When tetragonal Au2CdGeTe4 in I-42m is calculated with DFT (PBEsol), the softest optical mode frequency at q = 0 (negative if unstable) is 18.94 cm-1. We ran GW (G0W0 from HSE06) on trigonal Sn3SeS5 in P3m1 and found that its theoretical band gap Eg is 1.95 eV.